According to r2SCAN, neutral antisite cobalt on the chlorine sublattice (site 1 of 2) in CoSc7Cl12 (space group R-3) (40-atom cell) has a total spin moment ms of the cell of 0.000 Bohr magnetons and a largest on-site spin moment of 0.971 Bohr magnetons.
At the r2SCAN level, Y7RuO12 (space group P1) (close pair) shows a total spin moment ms of the cell of 2 Bohr magnetons and a largest on-site spin moment of 0.721 Bohr magnetons.